{"formula": "amorphous oxide of In and Ga in the atomic ratio 3:1", "case": "O atom (neighbours Ga at 1.85 Å (which has 4 O), Ga at 1.88 Å (5 O), In at 2.30 Å (6 O), In at 2.44 Å (6 O)), melt-quench model no. 8, without defects, 1 eV smearing, energy calibration from the experimental ZnO peak position", "xc": "r²SCAN with half a core hole", "remark": "such values missed their lab check; a learned potential made the glass", "photon energy at which the O K-edge absorption cross section first reaches 0.25 Mb [eV]": 532.60, "spectral centroid Ec of the oxygen K-edge absorption in the range 528 to 548 eV [eV]": 539.28, "O K-edge XANES peak energy (peak 1 of 4) [eV]": 534.5, "E_peak (O K-edge XAS, 2nd of 4 peaks) [eV]": 537.9, "photon energy at the 3rd of 4 O K-edge absorption maxima [eV]": 540.8, "O K-edge XANES peak energy (peak 4 of 4) [eV]": 545.4}
{"formula": "amorphous 1:3:2 indium-gallium-zinc oxide", "case": "O atom (neighbours Ga at 1.83 Å (which has 4 O), Ga at 1.83 Å (4 O), Zn at 1.92 Å (4 O)), melt-quench model no. 8, without defects, 1 eV smearing, energy calibration from the experimental ZnO peak position", "xc": "LAK with a full core hole on r²SCAN geometries", "remark": "such values missed their lab check; a learned potential made the glass", "photon energy at which the O K-edge absorption cross section first reaches 0.25 Mb [eV]": 532.96, "spectral centroid Ec of the oxygen K-edge absorption in the range 528 to 548 eV [eV]": 538.60, "O K-edge XANES peak energy (peak 1 of 2) [eV]": 536.8, "E_peak (O K-edge XAS, 2nd of 2 peaks) [eV]": 545.2}
{"formula": "amorphous In-Ga oxide (In:Ga = 1:5)", "case": "O atom (neighbours Ga at 1.82 Å (which has 4 O), In at 2.12 Å (6 O), In at 2.20 Å (6 O)), defect-free, quenched sample 7, 1 eV broadening, energy scale calibrated to ZnO's measured peak", "xc": "r²SCAN with half a core hole", "remark": "such values missed their lab check; a learned potential made the glass", "photon energy at which the O K-edge absorption cross section first reaches 0.25 Mb [eV]": 531.84, "spectral centroid Ec of the oxygen K-edge absorption in the range 528 to 548 eV [eV]": 538.88, "O K-edge XANES peak energy (peak 1 of 4) [eV]": 534.0, "E_peak (O K-edge XAS, 2nd of 4 peaks) [eV]": 536.4, "photon energy at the 3rd of 4 O K-edge absorption maxima [eV]": 539.1, "O K-edge XANES peak energy (peak 4 of 4) [eV]": 544.3}
{"formula": "amorphous 2:3:1 indium-gallium-zinc oxide", "case": "O atom (neighbours Ga at 1.82 Å (which has 4 O), Ga at 1.93 Å (5 O), In at 2.19 Å (5 O), Zn at 2.31 Å (5 O); 2.58 Å from the defect) at an O vacancy (charge +2; the missing O was bonded to 2 In, 1 Ga and 1 Zn; nearest metals In at 2.3 Å, Zn at 2.3 Å, In at 2.9 Å, Ga at 2.9 Å and Ga at 3.4 Å), broadening of 1 eV, energy axis shifted so the ZnO peak matches experiment", "xc": "LAK with a full core hole on r²SCAN geometries", "remark": "such values missed their lab check; a learned potential made the glass", "photon energy at which the O K-edge absorption cross section first reaches 0.25 Mb [eV]": 532.24, "spectral centroid Ec of the oxygen K-edge absorption in the range 528 to 548 eV [eV]": 538.98, "O K-edge XANES peak energy (peak 1 of 2) [eV]": 534.9, "E_peak (O K-edge XAS, 2nd of 2 peaks) [eV]": 538.5}
{"formula": "low-density a-InGaZnO4 model with ρ = 5.53 g·cm⁻³", "case": "O atom (neighbours Ga at 1.85 Å (which has 5 O), Ga at 1.87 Å (4 O), In at 2.19 Å (5 O)), melt-quench model no. 5, without defects, 1 eV smearing, energy calibration from the experimental ZnO peak position", "xc": "r²SCAN with half a core hole", "remark": "such values missed their lab check; a learned potential made the glass", "photon energy at which the O K-edge absorption cross section first reaches 0.25 Mb [eV]": 532.03, "spectral centroid Ec of the oxygen K-edge absorption in the range 528 to 548 eV [eV]": 539.29, "O K-edge XANES peak energy (peak 1 of 4) [eV]": 534.3, "E_peak (O K-edge XAS, 2nd of 4 peaks) [eV]": 537.3, "photon energy at the 3rd of 4 O K-edge absorption maxima [eV]": 541.9, "O K-edge XANES peak energy (peak 4 of 4) [eV]": 544.4}
{"formula": "amorphous In2O3", "case": "O atom (neighbours In at 2.03 Å (which has 5 O), In at 2.07 Å (6 O), In at 2.17 Å (6 O)), melt-quench model no. 7, without defects, 1 eV smearing, energy calibration from the experimental ZnO peak position", "xc": "r²SCAN with a full core hole", "remark": "such values missed their lab check; a learned potential made the glass", "photon energy at which the O K-edge absorption cross section first reaches 0.25 Mb [eV]": 531.20, "spectral centroid Ec of the oxygen K-edge absorption in the range 528 to 548 eV [eV]": 538.27, "O K-edge XANES peak energy (peak 1 of 3) [eV]": 533.2, "E_peak (O K-edge XAS, 2nd of 3 peaks) [eV]": 538.5, "photon energy at the 3rd of 3 O K-edge absorption maxima [eV]": 542.1}
{"formula": "amorphous oxide of Ga and Zn in the atomic ratio 1:2", "case": "O atom (of a hydroxyl; neighbours Ga at 1.87 Å (which has 4 O), Zn at 2.08 Å (4 O), Zn at 2.20 Å (4 O); H at 0.974 Å; 0.97 Å from the defect) at interstitial H (charge +1; as a hydroxyl; nearest metals Zn at 2.5 Å, Ga at 2.5 Å, Zn at 2.6 Å, Zn at 2.9 Å and Zn at 3.1 Å), broadening of 1 eV, energy axis shifted so the ZnO peak matches experiment", "xc": "r²SCAN with half a core hole", "remark": "such values missed their lab check; a learned potential made the glass", "photon energy at which the O K-edge absorption cross section first reaches 0.25 Mb [eV]": 534.61, "spectral centroid Ec of the oxygen K-edge absorption in the range 528 to 548 eV [eV]": 540.26, "energy position E_max of the only O K-edge XAS maximum [eV]": 540.3}
{"formula": "amorphous oxide of Ga and Zn in the atomic ratio 1:5", "case": "O atom (neighbours Zn at 1.93 Å (which has 4 O), Zn at 1.94 Å (4 O), Zn at 1.95 Å (4 O), Zn at 1.97 Å (4 O)), melt-quench model no. 7, without defects, 1 eV smearing, energy calibration from the experimental ZnO peak position", "xc": "LAK with a full core hole on r²SCAN geometries", "remark": "such values missed their lab check; a learned potential made the glass", "photon energy at which the O K-edge absorption cross section first reaches 0.25 Mb [eV]": 532.43, "spectral centroid Ec of the oxygen K-edge absorption in the range 528 to 548 eV [eV]": 538.50, "energy position E_max of the only O K-edge XAS maximum [eV]": 536.4}
{"formula": "amorphous In-Zn oxide (In:Zn = 2:1)", "case": "O atom (neighbours In at 2.04 Å (which has 5 O), In at 2.12 Å (6 O), In at 2.30 Å (6 O), In at 2.42 Å (6 O)), defect-free, quenched sample 2, 1 eV broadening, energy scale calibrated to ZnO's measured peak", "xc": "r²SCAN with a full core hole", "remark": "such values missed their lab check; a learned potential made the glass", "photon energy at which the O K-edge absorption cross section first reaches 0.25 Mb [eV]": 531.45, "spectral centroid Ec of the oxygen K-edge absorption in the range 528 to 548 eV [eV]": 538.29, "O K-edge XANES peak energy (peak 1 of 3) [eV]": 533.1, "E_peak (O K-edge XAS, 2nd of 3 peaks) [eV]": 536.8, "photon energy at the 3rd of 3 O K-edge absorption maxima [eV]": 539.0}
{"formula": "amorphous oxide of In and Zn in the atomic ratio 1:5", "case": "O atom (neighbours Zn at 1.95 Å (which has 4 O), Zn at 2.03 Å (4 O), Zn at 2.16 Å (4 O), In at 2.25 Å (6 O)), melt-quench model no. 3, without defects, 1 eV smearing, energy calibration from the experimental ZnO peak position", "xc": "r²SCAN with a full core hole", "remark": "such values missed their lab check; a learned potential made the glass", "photon energy at which the O K-edge absorption cross section first reaches 0.25 Mb [eV]": 531.69, "spectral centroid Ec of the oxygen K-edge absorption in the range 528 to 548 eV [eV]": 537.95, "O K-edge XANES peak energy (peak 1 of 3) [eV]": 533.6, "E_peak (O K-edge XAS, 2nd of 3 peaks) [eV]": 536.7, "photon energy at the 3rd of 3 O K-edge absorption maxima [eV]": 543.0}
{"formula": "amorphous 2:1:2 indium-gallium-zinc oxide", "case": "O atom (neighbours Ga at 1.81 Å (which has 4 O), Zn at 2.01 Å (3 O), In at 2.43 Å (6 O), In at 2.51 Å (6 O); 3.15 Å from the defect) at an O vacancy (charge 0; the missing O was bonded to 3 In and 1 Zn; nearest metals In at 1.7 Å, Zn at 1.8 Å, In at 2.1 Å, In at 2.6 Å and Zn at 3.5 Å), broadening of 1 eV, energy axis shifted so the ZnO peak matches experiment", "xc": "LAK with a full core hole on r²SCAN geometries", "remark": "such values missed their lab check; a learned potential made the glass", "photon energy at which the O K-edge absorption cross section first reaches 0.25 Mb [eV]": 531.78, "spectral centroid Ec of the oxygen K-edge absorption in the range 528 to 548 eV [eV]": 538.20, "O K-edge XANES peak energy (peak 1 of 2) [eV]": 533.4, "E_peak (O K-edge XAS, 2nd of 2 peaks) [eV]": 539.0}
{"formula": "amorphous oxide of In and Ga in the atomic ratio 1:2", "case": "O atom (of a hydroxyl; neighbours Ga at 1.98 Å (which has 5 O), In at 2.16 Å (6 O), In at 2.51 Å (7 O); H at 1.002 Å; 1.0 Å from the defect) at interstitial H (charge +1; as a hydroxyl; nearest metals Ga at 2.3 Å, Ga at 2.4 Å, In at 2.5 Å, Ga at 3.0 Å and In at 3.0 Å), broadening of 1 eV, energy axis shifted so the ZnO peak matches experiment", "xc": "r²SCAN with a full core hole", "remark": "such values missed their lab check; a learned potential made the glass", "photon energy at which the O K-edge absorption cross section first reaches 0.25 Mb [eV]": 533.53, "spectral centroid Ec of the oxygen K-edge absorption in the range 528 to 548 eV [eV]": 539.66, "energy position E_max of the only O K-edge XAS maximum [eV]": 538.6}